Simulation summary

At the LAK on r²SCAN geometries level, a Ga atom (bonded to 4 O; 3.59 Å from the defect) at interstitial H (charge +1; as a hydroxyl; nearest metals Zn at 2.4 Å, Zn at 2.5 Å, Zn at 2.5 Å, In at 2.7 Å and Ga at 2.9 Å) in InGaZnO$_4$ with an amorphous structure (remark: such values missed their lab check; a learned potential made the glass; the sign means little, as η is near 1) shows a C_Q(⁷¹Ga) of -17.1 MHz. According to PBE0-D3(BJ)//ωB97X-D3(BJ), the gas-phase dissociative ionization e⁻ + HfH(NMe2)3 → HfH(NMe2)2 + NMe2⁺ + 2 e⁻ (remark: not checked against measurements; a ground state's spin is unsure; the ion is taken intact, though it has a lower isomer) has a 0 K thermochemical limit for the reaction of 12.80 eV. At the r²SCAN+SOC + Boltzmann transport with a constant relaxation time level, CdI2-type hafnium ditelluride (r2SCAN structure) (remark: the same calculation in r2SCAN missed its lab check on Hall coefficients for a constant mean free path; without dispersion, so weakly bound layers or chains may lie too far apart; it has a gap, or nearly one, in some functional, so may be no metal; the lattice has imaginary phonons at 295 K in one or more functionals; the mean Hall coefficient's sign depends on the scattering that is assumed; so anisotropic that a polycrystal's value can lie far from the mean) shows an ordinary Hall coefficient for B ∥ a and ω$_{cτ}$ ≪ 1 at 295 K (R$_H$ < 0 for electrons) of -52.3 ×10⁻¹⁰ m³/C, a weak-field ordinary Hall constant at 295 K for a c-axis field (positive if hole-like) of 116 ×10⁻¹⁰ m³/C and an orientation-averaged normal Hall coefficient at 295 K (low field, negative for n-type conduction) of 3.71 ×10⁻¹⁰ m³/C. According to a collision-limit estimate on CCSD(T)//PBE0-D3(BJ) with Lindemann falloff, the gas-phase reaction CH3CH(CH3)NCHCH3 → CH3CHCH3 + CH3CHN (remark: not checked against measurements) has a decadic logarithm of the maximum rate coefficient in s⁻¹ at 300 °C in 100 Pa of N$_2$ of -8.2. According to PBE0-D3(BJ) on r²SCAN+rVV10 geometries, one H2O molecule in SiOₓ glass (x = 1.75, simulated as Si$_{40}$O$_{70}$) (remark: not checked against measurements; the glass is a bond-switching model) has a ΔE$_{sol}$ (free gas → lowest-energy site, negative if exothermic, median over 5 cells) of -0.52 eV. At the r²SCAN+rVV10//rev-vdW-DF2 level, the reaction Mo(CH3C(CH2)(CH3)N)((CH3)3CN)* → Mo((CH3)3CN)* + CH3C(CH2)(CH3)N* on Si-terminated hexagonal MoSi2(10-11) (remark: the same calculation in rev-vdW-DF2 missed its lab check; the saddle has no imaginary mode on a rigid slab) shows an activation barrier relative to the adsorbed reactant of 1.15 eV. At the rev-vdW-DF2 level, the dissociation step *Rh(C2H5)Cl2 → *RhCl2 + *C2H5 on the (110) facet of RhAl terminated by both Al and Rh (remark: this method missed its lab check) shows an activation barrier relative to the adsorbed reactant of 0.83 eV. At the r²SCAN-D4//ωB97X-D3(BJ) level, the gas-phase ion-pair formation e⁻ + ZnMe(tBu) → ZnMe⁻ + tBu⁺ + e⁻ (remark: not checked against measurements) shows a 0 K thermochemical limit for the reaction of 8.34 eV. According to transition-state theory on HSE06-D3(BJ)//r²SCAN+rVV10, MoCl5 adsorbed on a full inhibitor layer of HCOOH (bound by HCOOH + NH2* → CHO2* + NH3; 4.3 per nm²), less one molecule per cell, on non-crystalline Si$_3$N$_4$ with 4.3 surface NH$_2$ and 4.3 surface NH per square nanometer (1.16 nm² cell, gas at 10 Pa) (remark: not checked against measurements; one patch of a glass that a learned potential made; the slab has a lower form; with estimated vibrations) has a log10(θ) at adsorption-desorption equilibrium for the intact molecule, 400 °C, reactions ignored of -3.4. According to PBEsol on r²SCAN+rVV10 geometries, rutile TiO2 with 2 Al for Ti and 1 O vacancy in 8 formula units (lowest arrangement found, (101) film at -2% biaxial strain, space group P1, the ideal rutile cell's axes) (remark: not checked against measurements) has an average aluminum Born charge along a of 3.46 e, a ⟨Z*$_{bb}$⟩ of Al of 3.42 e, a mean Born effective charge Z*$_{cc}$ of Al of 3.48 e, an average titanium Born charge along a of 5.37 e, a ⟨Z*$_{bb}$⟩ of Ti of 5.31 e and a mean Born effective charge Z*$_{cc}$ of Ti of 6.38 e. According to PBEsol ΔSCF on r²SCAN+rVV10 geometries, a surface O atom (bonded to Si, and to Sn of the adsorbate; 0.3 Å below the adsorbate-free surface's top heavy atom) beside the adsorbed product of the step Sn-O-H* + Hf(NMe2)4 → Sn-O-Hf(NMe2)3* + HNMe2 (earlier: SnCl4 binds at O-H and loses Cl as HCl, then H2O replaces the grafted group's Cl with OH, releasing HCl (three times)) on silanol-terminated SiO$_2$ (α-cristobalite, (101) face) with 4.9 single ≡Si–OH sites per nm² (coverage 0.61 per nm²) (remark: its lab check passed, but had no case like this; the product may have lower forms) has an O 1s core ionization energy (relative to the vacuum level of the surface with no adsorbate, calibrated using one experimental peak) of 536.79 eV and a binding energy offset of the oxygen 1s photoemission peak from the substrate's own peak of -1.15 eV. At the CCSD(T)//ωB97X-D3(BJ) level, fragmentation of a free MnS molecule into Mn⁺ + S⁻ by inelastic electron scattering (remark: not checked against measurements) shows a 0 K thermochemical limit for the reaction of 8.17 eV. According to CCSD(T)//ωB97X-D3(BJ), gaseous SO2H2 (name: dihydridodioxosulfur) has a vertical ionisation energy (VIE) of 12.22 eV. At the HSE06 on r²SCAN geometries level, an O atom (bonded to 4 Zn; 2.98 Å from the defect) at an O vacancy (charge +2; the missing O was bonded to 2 In and 2 Zn; nearest metals Zn at 2.3 Å, In at 2.5 Å, In at 2.7 Å, Zn at 3.1 Å and Zn at 3.2 Å) in amorphous In-Zn-O with In:Zn = 1:1 (remark: such values missed their lab check; a learned potential made the glass) shows a NQCC C_Q for ¹⁷O of -1.94 MHz. At the PBEsol on rescaled r²SCAN geometries level, a free-standing 1.13 nm thick (112) film of NbAs in I41md (10 atomic layers, unlike faces with the top one Nb-terminated, 300 K, current along [1-10]) (remark: not checked against measurements; functionals differ widely on its moments) shows a ballistic conductance per unit width of 3.56 G₀/nm, a ballistic Landauer conductance per cross-sectional area G/A of 0.245 ×10¹⁵ S/m², a (G$_{bal}$/A)/(G$_{bal}$/A)_bulk of 3.99, a σ/σ$_{bulk}$ (same constant τ) of 1.52 and a majority-spin fraction of the ballistic conductance of 44 %. At the optB88-vdW//r²SCAN+rVV10 level, the reaction H2 → H* + H* on clean Ir(111) (1.02 nm² cell) (remark: not checked against measurements) shows a reaction energy from the separated reactants to the adsorbed products of -0.63 eV.